Calculated properties

1. T′-La2CuO4 (I4/mmm, #139): r2SCAN, with independent particles 193 nm k value of the film 0.97, 193 nm refractive index (RI) of the film 2.35, layer thickness d (OD = 3, λ = 193 nm) 107 nm